Formula	Symmetry	Case	Theory	Remark	Result
Fr3KBr4	Cmmm	-3% uniaxial strain along [010]	HSE06 hybrid DFT	-	theoretical direct gap Eg,dir 4.910 eV; strain energy Es 4.036 meV per atom; σ_uniaxial (tensile > 0) -0.917 GPa
hexagonal Ga2PbAu2	P6_3/mmc	-	HSE06 hybrid DFT	-	lowest zone-centre optic mode frequency (negative when imaginary) 25.29 cm^-1
tetragonal CrBaS2	P4/nmm	-1.5% biaxial strain parallel to (001)	r2SCAN+SOC	-	theoretical bandgap energy 0.00 eV
tetragonal AlPt2Ti	P4/mmm	-	HSE06 hybrid DFT	doubtful: differences from other cells or methods may come from unequal k-meshes, smearings or other settings	Voigt–Reuss–Hill shear modulus 88.48 GPa; Hill-averaged Young's modulus 233.1 GPa; elastic stiffness coefficient c11 325.9 GPa; elastic stiffness coefficient c12 127.6 GPa; elastic stiffness coefficient c13 176.1 GPa; elastic stiffness coefficient c33 301.3 GPa
trigonal BaGe4O9	P321	-1.6% biaxial strain parallel to (11-20)	r2SCAN meta-GGA	-	static dielectric constant κ 10.7
tetragonal Ni2VZrGe4	P4mm	-	DFT (PBEsol)	-	E_form -0.46 eV atom⁻¹
La3MnSb5	P63/mcm	-	DFT (PBEsol)	-	E_form -0.85 eV atom⁻¹
C2H3CuClN	P21/m	-	rev-vdW-DF2	-	E_form -0.10 eV atom⁻¹